cubic spinel ZnAl2S4 by GGA-PBE -> theoretical band gap 2.49 eV; vs experiment: band gap = 3.42 eV (spinel)
GaAlSb2 (#160) by HSE06 -> theoretical direct band gap 1.040 eV